Computed values

r²SCAN predicts that monoclinic ordered PtSi0.75Ge0.25 (No. 6) (uniaxially strained by -3% along [001], zero transverse strain) has a density of states within about 0.2 eV of the Fermi energy of 0.219 states/eV per atom, a strain energy Es of 13.20 meV atom⁻¹ and a uniaxial normal stress (compression negative) of -9.450 GPa.
MACE-MPA-0 (machine-learned potential) predicts that Ta4Re (R-3m) (remark: without LO-TO splitting) has a top zone-centre optical mode of 174 cm⁻¹.
PET-OMat-S (machine-learned potential) predicts that tetragonal Ag2BC2 (No. 139) has an atomic volume of 12.9 Å³/atom.
r²SCAN gives rhombohedral B12SiC (No. 160) a formation enthalpy of -0.01 eV atom⁻¹.
HSE06 gives monoclinic Li2MgGeSe2S2 (No. 5) an atomic volume of 22.6 Å³/atom.
AM05 predicts that tetragonal PdPtNi8 (No. 83) has a net magnetization of 0.59 μB/atom.
PBEsol gives orthorhombic NaAgTe (No. 67) a polycrystalline shear wave velocity of 1.175 km/s and an elastic Debye temperature θD of 125.6 K.
LDA predicts that tetragonal ordered Ba0.5Sr0.25Ca0.25Te (No. 139) has an average ε∞ of 6.319, a direction-averaged n(0) of 2.514 and a birefringence (ne − no) of -0.001.
RPA@r2SCAN gives hexagonal Na2ZrF6 (No. 189) a formation enthalpy of -3.53 eV atom⁻¹.
PET-MAD-S 1.6 (machine-learned potential) gives tetragonal ordered Cs0.5Rb0.5SrAs (No. 99) an isotropic shear modulus μ (Hill approximation) of 6.06 GPa, an aggregate Young's modulus Y (VRH) of 16.43 GPa, an elastic stiffness constant C11 of 39.16 GPa, an elastic stiffness constant C12 of 3.51 GPa, an elastic stiffness constant C13 of 13.88 GPa and an elastic stiffness constant C33 of 28.58 GPa.
LDA gives monoclinic ordered CaSn0.5Ge0.5S2 (No. 10) a me* of 0.27 mₑ.
PBEsol predicts that trigonal Zr2TaVN4 (No. 156) has an atomic volume of 10.6 Å³/atom.